{"compound": "amorphous InGaZnO4 of low density (5.53 g/cm³)", "system": "In atom (neighbours O at 2.04, 2.06, 2.07 and 2.12 Å; nearest metal Zn at 3.31 Å; 2.55 Å from the defect) at an O vacancy (charge +2; the missing O was bonded to 3 In and 1 Ga; nearest metals Ga at 2.1 Å, In at 2.4 Å, In at 2.4 Å, In at 2.6 Å and In at 3.1 Å)", "method": "r²SCAN", "remark": "not checked against measurements; a learned potential made the glass; without the cell's charged background, about 0.2 eV higher per unit of positive charge; with the core hole its sign may differ", "initial-state ΔBE(In 1s) vs. the In mean in the defect-free film [eV]": 0.76, "change in the atom's initial-state In 1s binding energy on introducing the defect [eV]": 0.62}
{"compound": "amorphous In2O3", "system": "In atom (bonded to 5 O; 3.03 Å from the defect) at interstitial H (charge +1; as a hydroxyl; nearest metals In at 2.5 Å, In at 2.6 Å, In at 2.7 Å, In at 2.8 Å and In at 3.0 Å)", "method": "r²SCAN", "remark": "not checked against measurements; a learned potential made the glass; without the cell's charged background, about 0.2 eV higher per unit of positive charge; with the core hole its sign may differ", "initial-state ΔBE(In 1s) vs. the In mean in the defect-free film [eV]": -0.02, "change in the atom's initial-state In 1s binding energy on introducing the defect [eV]": -0.09}
{"compound": "indium zinc oxide (amorphous, 5 In per 1 Zn)", "system": "In atom (neighbours O at 2.11, 2.21, 2.22, 2.23 and 2.30 Å; H at 1.87 Å; nearest metal Zn at 3.08 Å; 1.87 Å from the defect) at interstitial H (charge -1; as H on metal; nearest metals In at 1.9 Å, In at 1.9 Å, Zn at 2.8 Å, Zn at 2.9 Å and In at 3.1 Å)", "method": "r²SCAN", "remark": "not checked against measurements; a learned potential made the glass; usually not the lowest form at this charge; includes a lasting rearrangement of the glass; without the cell's charged background, about 0.2 eV higher per unit of positive charge; with the core hole its sign may differ", "initial-state ΔBE(In 1s) vs. the In mean in the defect-free film [eV]": 0.23, "change in the atom's initial-state In 1s binding energy on introducing the defect [eV]": 0.39}
{"compound": "amorphous In-Ga-Zn oxide (In:Ga:Zn = 10:1:1)", "system": "In atom (bonded to 6 O; to 5 O without the defect; 2.94 Å from the defect) at an O vacancy holding two H (charge +2; as one H on metal and a hydroxyl; the missing O was bonded to 3 In and 1 Zn; nearest metals In at 1.9 Å, In at 2.3 Å, Zn at 2.6 Å, In at 2.8 Å and In at 3.4 Å)", "method": "r²SCAN", "remark": "not checked against measurements; a learned potential made the glass; without the cell's charged background, about 0.2 eV higher per unit of positive charge; with the core hole its sign may differ", "initial-state ΔBE(In 1s) vs. the In mean in the defect-free film [eV]": 0.46, "change in the atom's initial-state In 1s binding energy on introducing the defect [eV]": 0.15}
{"compound": "a-InGaZnO (In:Ga:Zn = 3:1:1)", "system": "In atom (bonded to 5 O; 3.89 Å from the defect) at an O vacancy (charge 0; the missing O was bonded to 2 In and 1 Ga; nearest metals Ga at 1.6 Å, In at 1.9 Å, In at 2.6 Å, In at 3.5 Å and In at 3.7 Å)", "method": "r²SCAN", "remark": "not checked against measurements; a learned potential made the glass; it may ionize in a larger cell; with the core hole its sign may differ", "initial-state ΔBE(In 1s) vs. the In mean in the defect-free film [eV]": -0.23, "change in the atom's initial-state In 1s binding energy on introducing the defect [eV]": -0.04}
{"compound": "a-InGaZnO (In:Ga:Zn = 4:2:3)", "system": "In atom (neighbours O at 2.05, 2.06, 2.16, 2.25, 2.37 and 2.51 Å; nearest metal Zn at 3.24 Å; 2.63 Å from the defect) at interstitial H (charge +1; as a hydroxyl; nearest metals Ga at 2.5 Å, In at 2.5 Å, In at 2.6 Å, Ga at 2.7 Å and In at 2.8 Å)", "method": "r²SCAN", "remark": "not checked against measurements; a learned potential made the glass; without the cell's charged background, about 0.2 eV higher per unit of positive charge; with the core hole its sign may differ", "initial-state ΔBE(In 1s) vs. the In mean in the defect-free film [eV]": 0.35, "change in the atom's initial-state In 1s binding energy on introducing the defect [eV]": 0.27}
{"compound": "indium zinc oxide (amorphous, 2 In per 1 Zn)", "system": "In atom (bonded to 6 O; 3.84 Å from the defect) at interstitial H (charge -1; as a hydroxyl; nearest metals In at 2.3 Å, Zn at 2.3 Å, In at 2.4 Å, In at 2.5 Å and In at 2.9 Å)", "method": "r²SCAN", "remark": "not checked against measurements; a learned potential made the glass; it may ionize in a larger cell; metals trap two of the electrons, and in HSE06 such forms are almost never as stable as charge +1; includes a lasting rearrangement of the glass; without the cell's charged background, about 0.2 eV higher per unit of positive charge; with the core hole its sign may differ", "initial-state ΔBE(In 1s) vs. the In mean in the defect-free film [eV]": 0.07, "change in the atom's initial-state In 1s binding energy on introducing the defect [eV]": 0.02}
{"compound": "a-InGaZnO (In:Ga:Zn = 2:1:2)", "system": "In atom (bonded to 5 O; 3.98 Å from the defect) at an O vacancy (charge 0; the missing O was bonded to 1 In, 1 Ga and 2 Zn; nearest metals Zn at 1.5 Å, Ga at 1.7 Å, In at 1.9 Å, Zn at 2.6 Å and Zn at 3.6 Å)", "method": "r²SCAN", "remark": "not checked against measurements; a learned potential made the glass; with the core hole its sign may differ", "initial-state ΔBE(In 1s) vs. the In mean in the defect-free film [eV]": -0.03, "change in the atom's initial-state In 1s binding energy on introducing the defect [eV]": -0.01}